[DFT (PBEsol)] La₂NiN₂ (I4/mmm), substitutional oxygen on the nitrogen site, 1 in 10: ΔE_sub = -3.04 eV
[PET-MAD-S 1.6+D3(BJ) (machine-learned potential)] Al₂BP₂As (100) surface (I-4m2), 3.6 Å film: specific surface energy = 0.76 J/m²
[HSE06 hybrid DFT] Co₂Pt₂NiAl, (110)-oriented film, about 8 Å thick, with Cu for the outermost Al (remark: doubtful): work function Φ = 4.77 eV
[rVV10] Hf₃Ti₂S₂Se₈ (C2/m): formation enthalpy = -1.27 eV/atom
[HSE06 hybrid DFT] Co₂PtNi₃ (010) surface (Amm2), 5.1 Å film (remark: doubtful: the run may have ended in a false, metastable or unconverged electronic or spin state): net spin moment = 1.20 μ_B/atom
[rev-vdW-DF2] Al₃NiTe₄Br₄ (P1) (remark: doubtful: the cell and its end members may not have kept one structure): formation energy referenced to the C2/m phases of NiTeBr and AlTeBr = 57.05 meV/atom
[r2SCAN meta-GGA] MgCo₂P₂ (I4/mmm): density of electronic states g(E) within roughly 0.4 eV on either side of the Fermi level = 0.527 states/eV per atom
[PET-OMat-S (machine-learned potential)] Cr₃GeC (Cmcm), neutral carbon-on-germanium antisite, 30-atom cell, from the pure elements: formation energy E_f = 2.13 eV
[HSE12s] AuCu₂Zn (Pmm2): density of electronic states g(E) within roughly 0.2 eV on either side of the Fermi level = 0.235 states/eV per atom, avg. Fermi velocity vF = 11.97 10⁵ m/s
[DFT (PBEsol)] Sc₂PdGa₃ (P6₃/mmc): lowest optical phonon frequency at Γ (imaginary shown as negative) = 73.07 cm⁻¹
[HSE06 hybrid DFT] CaGe2O5 (Pbam) (remark: doubtful: it includes the strain energy of another functional's geometry): formation enthalpy = -2.14 eV/atom
[MACE-MPA-0 (machine-learned potential)] TiCo₅ (100) surface (Cmmm), 7.0 Å film: specific surface energy = 2.56 J/m²
[PBEsol+U] CaSeO₄ (Cmce), substitutional vanadium on the selenium site, 1 in 4: total spin moment per cell = 1 μ_B, largest local magnetic moment (spin contribution) = 0.234 μ_B
[HSE06 hybrid DFT] BN (F-43m), substitutional copper on the boron site, 1 in 27: computed width of the largest electronic gap close to EF = 3.437 eV, computed highest occupied to lowest unoccupied eigenvalue gap = 0.000 eV, total spin moment per cell = 2 μ_B, largest local magnetic moment (spin contribution) = 0.692 μ_B; vs experiment: undoped BN (cubic, F-43m): band gap = 6.4 eV
[DFT-LDA] ZrAg2In (P4mm), (110) surface, 9.0 Å film (remark: doubtful: it includes the strain energy of another functional's geometry): specific surface energy = 1.47 J/m²
[HSE06 hybrid DFT] Ir₄RhAl₅ (110) surface (P4/mmm), 6.3 Å film (remark: doubtful): work function Φ = 5.01 eV